Formula	Space group	System	measured	Method	Result
ordered Zr0.5Ti0.5Si	Pmn2_1	-	-	PBE	length of lattice vector a 3.728 angstrom; b 6.771 angstrom; c 5.183 angstrom
V2W5N7	Amm2	-	-	PBE	length of lattice vector a 2.822 angstrom; b 2.852 angstrom; c 34.40 angstrom
ScSi2NbO8	I-4m2	Hf atom occupying a Nb lattice site, on 1 of 4 sublattice sites	-	r2SCAN	length of lattice vector a 6.516 angstrom; c 5.943 angstrom; mean dopant–neighbour distance over the 8 closest atoms 2.184 angstrom; volumetric strain based on volume per atom 0.996 %
CdZn2O3	P3m1	-	-	PBEsol	length of lattice vector a 3.315 angstrom; c 16.50 angstrom
ordered Sn0.125Si0.875C	R3m	Ga atom occupying a Si lattice site (site 5 of 7), 14.3% Ga doping	-	PBE	length of lattice vector a 3.167 angstrom; c 63.31 angstrom; mean dopant–neighbour distance over the 4 closest atoms 2.007 angstrom; volumetric strain based on volume per atom 2.426 %
InAl5As6	Cm	-	-	PBEsol	length of lattice vector a 15.07 angstrom; b 4.056 angstrom; c 9.676 angstrom; cell angle beta (conventional cell) 105.8 °
ZrTiS3Se	P3m1	As atom occupying a S lattice site (site 3 of 3), on 1 of 12 sublattice sites	-	PBE+D3(BJ)	length of lattice vector a 3.537 angstrom; c 11.35 angstrom; mean dopant–neighbour distance over the 3 closest atoms 2.546 angstrom; volumetric strain based on volume per atom -0.542 %
alpha-SnO	-	-	a = 3.802, c = 4.836 Å (tetragonal), density = 6.45 g/cm³ (given as specific gravity)	PBE+D3(BJ)	length of lattice vector a 3.838 angstrom; c 4.746 angstrom; volumetric mass density 6.400 g/cm3; average nearest-neighbour interatomic distance 2.243 angstrom; mean interlayer distance 4.746 angstrom
Li4H8O4Br3Cl	Pm	Ni atom occupying a Li lattice site (site 3 of 3), 12.5% Ni doping	-	PBEsol	length of lattice vector a 5.618 angstrom; b 7.689 angstrom; c 5.484 angstrom; mean dopant–neighbour distance over the 2 closest atoms 2.029 angstrom; volumetric strain based on volume per atom -0.162 %
ZnSiN2	P3m1	-	-	PBEsol	length of lattice vector a 3.044 angstrom; c 5.211 angstrom
MgCdZn2O4	P3m1	-	-	PBEsol	length of lattice vector a 3.316 angstrom; c 10.82 angstrom
AgAl4	P-6m2	Sn atom occupying an Al lattice site (site 3 of 5), on 1 of 32 sublattice sites	-	PBEsol	length of lattice vector a 2.889 angstrom; c 22.97 angstrom; mean dopant–neighbour distance over the 12 closest atoms 2.930 angstrom; volumetric strain based on volume per atom 1.655 %
Hf3S5Te	R3	-	-	PBE+D3(BJ)	length of lattice vector a 6.326 angstrom; c 18.18 angstrom; volumetric mass density 6.512 g/cm3; average nearest-neighbour interatomic distance 2.575 angstrom; mean interlayer distance 6.058 angstrom
ordered Ge0.75Si0.25	P3m1	P atom occupying a Ge lattice site (site 5 of 6), on 1 of 24 sublattice sites	-	PBEsol	length of lattice vector a 3.969 angstrom; c 12.92 angstrom; mean dopant–neighbour distance over the 4 closest atoms 2.400 angstrom; volumetric strain based on volume per atom -0.471 %
RuVCN	P3m1	-	-	r2SCAN	length of lattice vector a 2.823 angstrom; c 10.79 angstrom
Mg4CdCuO6	P2/m	N atom occupying an O lattice site (site 1 of 4), 16.7% N doping	-	LDA	length of lattice vector a 5.235 angstrom; b 3.011 angstrom; c 7.475 angstrom; mean dopant–neighbour distance over the 5 closest atoms 2.136 angstrom; volumetric strain based on volume per atom 0.613 %